Calculated properties

| Crystal | Symmetry | System | Theory | Remark | Result |
|---|---|---|---|---|---|
| Sc4IrZn3 | P4/mmm | - | r2SCAN meta-GGA | - | density of states within about 0.2 eV of the Fermi level 0.621 states/eV per atom |
| RuB (ruthenium monoboride) | P63/mmc | - | DFT (PBEsol) | without LO-TO splitting | top optical phonon 560 cm-1 |
| Mg3ZnSi2O8 | Cm | under uniaxial strain of +1% in the [001] direction | rigid-ion Morse (force field) | - | lowest optical phonon at the zone centre (negative if imaginary) 69.53 cm⁻¹ |
| CaSc2Rh3 | P4/mmm | - | r2SCAN meta-GGA | - | volume 17.5 Å³/atom |